First-principles data

According to r2SCAN+rVV10, La₃SnSb₂ in Immm has a wavelength (dip in reflectance) of 540 nm and a reflectance (dip in reflectance) of 32 %.
According to r2SCAN, Sr₂PtAu₂ in C2/m has a mean interband ε2 from 800 to 2500 nm of 19.
According to r2SCAN+rVV10, C₁₀H₁₀CuN₂O₆P₂ in P1̄ has a mean electron mass of 21.00 m_e.
At the r2SCAN+rVV10 shifted to the HSE06 gap level, TlMgScCl₆ in P3̄1c shows a refractive index at long wavelengths of 1.79, an electronic permittivity of 3.21, a refractive index at 589 nm of 1.83, a birefringence at long wavelengths of 0.014, a birefringence at 589 nm of 0.016 and a Abbe number of 29.
At the r2SCAN+rVV10 level, C8H22Al2F2N2O8P2 in P-1 shows a mean Bader charge (N) of -1.13 e, a mean Bader charge (H) of 0.13 e, a mean Bader charge (Al) of 2.60 e, a mean Bader charge (C) of 0.14 e, a mean Bader charge (P) of 3.91 e and a mean Bader charge (O) of -1.62 e.
According to r2SCAN, ordered RhGe₀.₅Si₀.₅ in Pmn2₁ has a field gradient Vzz (Ge) of -8.81 ×10²¹ V/m², a field gradient's asymmetry (Ge) of 0.56, a quadrupole coupling size (Ge) of 41.8 MHz, a highest NQR line (Ge) of 6.78 MHz, a field gradient Vzz (Si) of -3.24 ×10²¹ V/m² and a field gradient's asymmetry (Si) of 0.36.
At the r2SCAN+rVV10 level, Ba₂OSe in I4̄2d shows a hole mass (in the ab plane) of 2.1 m_e and a hole mass (along c) of 5.5 m_e.
At the r2SCAN level, HfTa₂Mn₃ in P4/mmm shows a log moment slope with log volume of 7.43 and a hydrostatic bulk modulus of 218 GPa.
According to r2SCAN, Ni5IrCu2 in Immm has a calculated band gap of 0.0 eV.
According to r2SCAN+rVV10, AuI in Cmme has a mean Bader charge (Au) of 0.05 e and a mean Bader charge (I) of -0.05 e.
According to r2SCAN, ScMgRhIn3 in Pmma has an interband ε2 (0.5 eV) of 28, an interband ε2 (0.75 eV) of 30, an interband ε2 (1 eV) of 40, an interband ε2 (1.25 eV) of 35, an interband ε2 (1.5 eV) of 33 and an interband ε2 (2 eV) of 29.
According to r2SCAN+U shifted to the HSE06 gap, Ra₂Fe₂O₅ in P4/mmm has a refractive index at long wavelengths of 2.18, an electronic permittivity of 4.74, a refractive index at 589 nm of 2.28, a birefringence at long wavelengths of 0.109, a birefringence at 589 nm of 0.151 and an onset of direct absorption at 1 per μm of 3.40 eV.
At the r2SCAN+rVV10 level, Cs₂PaU₂S₆ in C2/m shows a mean electron mass of 0.75 m_e.
At the r2SCAN+rVV10 level, YbBi2O4 in P21/m shows a volume of 16 Å³/atom.
At the r2SCAN level, LaCu7O12 in Im-3 shows a mean Bader charge (La) of 2.17 e, a mean Bader charge (Cu) of 1.40 e and a mean Bader charge (O) of -1.00 e.
According to r2SCAN, Y₂Ni₃PdGa₄ in P4̄m2 has a unscreened plasma energy of free electrons of 4.36 eV, a least unscreened plasma energy over polarisations of 3.15 eV, a lowest plasmon of 14.09 eV, a plasmonic quality −ε1/ε2 at 633 nm of 0.40, a sunlight absorbed by an opaque piece of 36 % and a daylight through a 10 nm film of 31 %.
At the r2SCAN + spin-orbit coupling level, Sr₃CdBr₆Cl₂ in C2/m shows a valence spin splitting of 0.00 meV, a valence spin splitting coefficient α of 0.00 eV Å, a conduction spin splitting of 0.00 meV and a conduction spin splitting coefficient α of 0.00 eV Å.
According to r2SCAN, Ag3Au12Zn in P4/mmm has a plasma frequency of 7.47 eV, a rms Fermi velocity of 11.6 ×10⁵ m/s, a resistivity times mean free path of 10.5 ×10⁻¹⁶ Ω m², a lowest plasma frequency of 7.44 eV, a highest plasma frequency of 7.48 eV and a resistivity times mean free path along best axis of 10.4 ×10⁻¹⁶ Ω m².
At the r2SCAN level, Mg5Ag4Bi in P4/mmm shows a states at the Fermi level per eV per atom of its element (Ag 4d) of 0.024, a states at the Fermi level per eV per atom of its element (Bi 6s) of 0.021 and a states at the Fermi level per eV per atom of its element (Bi 6p) of 0.40.
According to r2SCAN, La₂Pd₅Ga₅ in Pmmm has a resistivity times mean free path along worst axis of 15.2 ×10⁻¹⁶ Ω m².
At the r2SCAN level, Pd6SiSb2 in P-62m shows a nearest neighbours (Pd–Si) of 2.46 Å and a nearest neighbours (Pd–Sb) of 2.68 Å.
According to r2SCAN+rVV10, K3GaSe3 in P21/c has a mean Bader charge (K) of 0.80 e, a mean Bader charge (Ga) of 1.03 e and a mean Bader charge (Se) of -1.15 e.
According to r2SCAN+U, LiWP₂O₇ in P2₁ has an other spins edge below the valence band top of 2.27 eV and an other spins edge above the conduction band bottom of 0.31 eV.
According to r2SCAN, YbOs₂P₂ in I4/mmm has a nearest neighbours (Os–P) of 2.34 Å and a nearest neighbours (Yb–P) of 3.12 Å.
According to r2SCAN+rVV10, BaSrCuGa in R3m has a reflectance (450 nm) of 56 %, a reflectance (550 nm) of 65 %, a reflectance (633 nm) of 64 % and a reflectance (650 nm) of 65 %.
At the r2SCAN+rVV10 level, LiBiO₂ in Ibam shows a density of 7.35 g/cm³.
At the r2SCAN+rVV10 level, CsLi3Ca4Br12 in Im-3 shows a mean electron mass of 0.36 m_e.
According to r2SCAN shifted to the HSE06 gap, Na₃SnSi₃O₉F in C2/m has a refractive index at long wavelengths of 1.54, an electronic permittivity of 2.37, a refractive index at 589 nm of 1.55, a birefringence at long wavelengths of 0.007, a birefringence at 589 nm of 0.008 and a Abbe number of 68.
At the r2SCAN level, La5ZnSn3 in P63/mcm shows a volume of 32 Å³/atom.
At the r2SCAN level, Na3Pd3IrO8 in C2/m shows an energy above hull of 64 meV/atom, a cohesive energy of 4.04 eV/atom, a density of 6.14 g/cm³ and a formation energy with spin-orbit coupling of -1.023 eV/atom.
According to r2SCAN, Ca₂PdCu₄As₃ in P4̄m2 has a mean interband ε2 from 800 to 2500 nm of 17.
At the r2SCAN level, ZrNi2Ga2 in P4/nmm shows a wavelength (dip in reflectance) of 450 nm and a reflectance (dip in reflectance) of 40 %.